- Mo(110) with one threefold-site O atom per two top-layer Mo atoms (2×1 periodicity), surface Mo atom (bonded to 2 O and 10 Mo, and to O of the adsorbate; 1.1 Å below the adsorbate-free surface's top heavy atom) beside intact adsorbed MoOCl4, surface concentration Γ = 0.89 nm⁻²: r²SCAN ΔSCF on r²SCAN+rVV10 geometries (remark: its lab check passed, but had no case like this; partly dissociated, with a bond stretched by over 18%; at best metastable, as a reacted form is lower) Mo 3d5/2 BE (vs. E_F, one-point calibration to experiment) 228.45 eV, Mo 3d5/2 binding energy shift relative to the substrate peak 0.55 eV, Mo 3d5/2 initial-state shift vs. the substrate line 0.69 eV, final-state contribution to the Mo 3d5/2 core-level shift relative to the substrate peak -0.14 eV
- initially bare MgO(100) surface with O replaced by 2 F (2.8 per nm²), recoil ejection of MgF4 from the surface, kick along the outward normal to the group MgF4 as a whole with ligands that it shared with its neighbours, which has 4 F-Mg bonds to the surface and whose Mg is outermost, 1.41 nm² cell at 0 K, one trajectory after a recoil of 17.76 eV: r²SCAN molecular dynamics (remark: the fragment may still share charge with the slab where its flight was stopped) force on MgF₄ at 8.98 fs (positive back toward the surface) 5.34 eV/Å, force on MgF₄ at 19.59 fs (positive back toward the surface) 4.93 eV/Å, force on MgF₄ at 28.74 fs (positive back toward the surface) 4.04 eV/Å, force on MgF₄ at 40.22 fs (positive back toward the surface) 3.14 eV/Å, force on MgF₄ at 54.34 fs (positive back toward the surface) 2.28 eV/Å
- interstitial H in amorphous In-La oxide (In:La = 5:1), charge +1, as a hydroxyl whose O is bonded to In at 2.22 Å, In at 2.22 Å, In at 2.30 Å, with the next O 1.55 Å from H: r²SCAN (remark: a learned potential made the glass; this method's wavenumbers just missed their lab check) ω(O-H), harmonic stretch 2728 cm⁻¹, O–H bond length 1.015 Å, Bader net charge on hydrogen 0.61 e
- bare (001) surface of monoclinic HfO₂, N atom (in H7NSi3; bonded to 3 Si) of reacted trisilylamine (split into H8NSi3 (on Hf and O) and H (on Hf)), surface concentration Γ = 0.95 nm⁻²: HSE06 ΔSCF on r²SCAN+rVV10 geometries (remark: its lab check passed, but had no case like this; the surface is metastable, as it has a lower form; other products may be lower) N 1s core ionization energy (relative to the vacuum level of the surface with no adsorbate, calibrated using one experimental peak) 403.13 eV
- hydrogen-passivated Si₀.₅Ge₀.₅(100)-2×1 surface (one H on each dimer atom), N atom (in C9H17N2Zr; bonded to 2 C and Zr; one of 2 alike) of the adsorbed product of the step Si-H* + ZrCp(NMe2)3 → Si-Zr(C5H5)(NMe2)2* + HNMe2, surface concentration Γ = 0.82 nm⁻²: HSE06 ΔSCF on r²SCAN+rVV10 geometries (remark: its lab check passed, but had no case like this; one random arrangement of the alloy; the product may have lower forms) N 1s core ionization energy (relative to the vacuum level of the surface with no adsorbate, calibrated using one experimental peak) 402.64 eV
- monoclinic Ga₂O₃, Ir replacing Ga (Ir(Ga)), charge +1, spin 1/2, on the Ga site with 6 O at a mean 2.00 Å, about Cs symmetry, nucleus: Ga with 4 O at 1.82 to 1.91 Å, 3.36 Å from the atom with the most spin: PBEsol on HSE06 geometries ⁶⁹Ga quadrupolar coupling constant C_Q 21.1 MHz, spin density integrated over the atom's Voronoi cell 0.006 electrons
- splitting of Sc(OH)₂(H₂O)-OSc(OH)₂(H₂O) (Sc₂O₃ model cluster) at the Sc–O bond by H₂O₂ (its O–O bond remaining unbroken) under aqueous conditions, pathway with the entering group first bound to the metal, at 1 M etchant with 3 more explicit waters: ωB97M-V/SMD//B3LYP-D4 (remark: this method missed its lab check; includes the metal's uptake of water; the metal may hold too few waters; forms with a further bridge, which can be much lower, were left out) electronic energy of the pre-reaction complex with respect to the separated reactants -159.8 kJ/mol, TS1 electronic energy relative to the free reactants (Sc-O bond forms) -147.8 kJ/mol, ΔE_el(INT1, bond intact, new non-aqua ligand on the metal) vs. separated reactants -149.2 kJ/mol, relative electronic energy of TS2 (H transfer, separated reactants as zero) -148.1 kJ/mol, ΔE_el of INT2 vs. separated reactants (scissile bond intact, new non-aqua ligand on the metal) -170.3 kJ/mol, electronic energy change from the separated reactants to transition state 3 (Sc-O bond dissociation) -130.4 kJ/mol
- a-InGaZnO (In:Ga:Zn = 5:1:3), O atom (bonded to 2 In, 1 Ga and 1 Zn; 3.35 Å from the defect) at an O vacancy holding one H (charge -1; as H on metal; the missing O was bonded to 3 In and 1 Zn; nearest metals In at 1.6 Å, In at 2.0 Å, Zn at 2.1 Å, In at 2.7 Å and In at 3.4 Å): LAK on r²SCAN geometries (remark: such values missed their lab check; a learned potential made the glass; it may ionize in a larger cell; metals trap two of the electrons, and in HSE06 such forms are almost never as stable as charge +1) ¹⁷O NMR quadrupolar coupling parameter C_Q -2.90 MHz
- 4H-SiC (P63mc) at a substitutional O doping level of 7.6×10²⁰/cm³ (1.56% of Si lattice sites), ordered neutral dopant array, h-type site with 4 carbon neighbours, undoped r2SCAN cell, mirror (m) site symmetry, no spin-orbit coupling: LAK on r²SCAN geometries (remark: not checked against measurements; another form is close in energy, and other methods may prefer it) relative conduction band velocity at E_F assuming one electron per dopant (doped over undoped, with the dopant-array band-folding correction) 0.97, unfolded conduction band (CB) weight at the Fermi level for an electron density equal to the dopant density 83 %, relative O weight in conduction-band states at the one-electron-per-dopant filling level 1.6 %, fraction of the conduction band on the replaced host atom prior to doping, at the filling level for one electron per dopant 1.2 %
- amorphous InGaO_x (In/Ga = 3/1), O atom (bonded to 3 In; 2.76 Å from the defect) at an O vacancy with one H 2.6 Å away (charge -1; as H on metal; the missing O was bonded to 3 In; the metals nearest to the vacant site are In at 1.6 Å, In at 2.2 Å, In at 2.5 Å, In at 2.8 Å and Ga at 3.0 Å): LAK on r²SCAN geometries (remark: such values missed their lab check; a learned potential made the glass; it may ionize in a larger cell; metals trap two of the electrons, and in HSE06 such forms are almost never as stable as charge +1) ¹⁷O NMR quadrupolar coupling parameter C_Q 4.90 MHz
- zinc blende GaN co-doped with 33.3% Ca and 16.7% Nb on the cation sites, stress-free, Ga₂₄Ca₁₆Nb₈N₄₈ SQS supercell, one configuration: r²SCAN (remark: not checked against measurements) a lattice parameter 4.807 Å
- amorphous Al₂O₃ on an amorphous InGa₃Zn₂O₈ substrate, model's only O atom bonded to three Al and one Ga in the amorphous Al2O3 in a stack: PBEsol on HSE06 geometries (remark: atoms' shifts narrowly missed their lab check; one small model of the interface) oxygen 1s core-level binding-energy shift (initial state) from the average over the amorphous Al₂O₃ interior 0.71 eV
- amorphous SiO2 with 4.1 OH per nm², band of the O-H stretch of hydrogen-bonded OH bonded to Mo and Si (one mode per cell) at the reacting site before the step O-H* + O-MoOCl3* → (O)2MoOCl2* + HCl (earlier: MoOCl4 binds at O-H and loses Cl as HCl), 1.5 nm² cell: GGA-PBEsol (remark: one small patch, and a learned potential made the glass) bond length averaged over the stretching bonds 0.994 Å
- hydroxylated (111) surface of bixbyite-type In₂O₃, bearing 3.4 bridging OH groups per square nanometre, reaction O-SnI3* + H2O → O-SnI2(OH)* + HI (co-reactant's ligand exchange; following O-H* + SnI4 → O-SnI3* + HI; the grafted Sn is bonded to one O and one OH of the surface), surface supercell of 1.78 nm²: transition-state theory on HSE06-D3(BJ)//r²SCAN+rVV10 (remark: r2SCAN+rVV10 missed its lab check on barriers; a higher saddle may lie on the way; a lower path may exist; the barrier may be largely the molecule's release from another site; the products lie above the transition state) lg(k/s⁻¹), adsorbed state → TS, at 400 °C 2.2
- CHCHC adspecies on the Al termination of Ni₂Al₃(10-11): rev-vdW-DF2 net QTAIM charge on the adsorbate -2.90 e, work-function difference between the surface with and without the adsorbate, one adsorbate per 1.21 nm² 0.17 eV, largest harmonic frequency of the adsorbed species 3068 cm⁻¹
- C_O-H complex near the a-HfO₂/a-InGa₃Zn₂O₈ interface, 0.1 angstroms inside the HfO₂ (amorphous) from interface 1: HSE (remark: one site in one model; one charge is only metastable; includes a wider rearrangement of the stack; its depth differs with its charge; this method missed its lab check) +5/+4 CTL referenced to the VBM of amorphous InGa₃Zn₂O₈ 4.37 eV, +1/0 CTL referenced to the VBM of amorphous InGa₃Zn₂O₈ 4.52 eV